Simulation summary

- half-Heusler titanium cobalt antimonide, neutral vacancy on the titanium sublattice, 24-atom cell, from the pure elements: DFT-r2SCAN energy of formation 3.68 eV
- tetragonal NbTiCN (P4/mmm), neutral vacancy on the carbon sublattice, 32-atom cell, from the pure elements: DFT-PBEsol (remark: doubtful) energy of formation 0.39 eV
- triclinic Al2AsSb (P1), neutral antimony-on-aluminum antisite defect (site 4 of 6), 24-atom cell, from the pure elements: DFT-PBEsol energy of formation 1.72 eV
- trigonal GaSc5N6 (P-3m1), neutral vacancy on the nitrogen sublattice (site 3 of 3), 48-atom cell, from the pure elements: DFT-r2SCAN (remark: doubtful) energy of formation 2.62 eV
- zinc-blende indium monoantimonide (F-43m), neutral antimony-on-indium antisite defect, 32-atom cell, Sb-rich: DFT-r2SCAN (remark: doubtful) energy of formation 1.24 eV
- rhombohedral InAlO3 (R3c), neutral aluminum-on-indium antisite defect, 40-atom cell, from the pure elements: SevenNet-l3i5+D3(BJ) (machine-learned potential) energy of formation -3.01 eV
- Ta4N5 (I4/m), neutral N vacancy (5-fold site), 36-atom cell, Ta-rich: DFT (LDA) (remark: doubtful: it includes the strain energy of another functional's geometry) energy of formation 0.84 eV
- 2H-molybdenum(IV) selenide, neutral vacancy on the molybdenum sublattice, 24-atom cell, Mo-rich: DFT (LDA) (remark: doubtful: it includes the strain energy of another functional's geometry) energy of formation 5.15 eV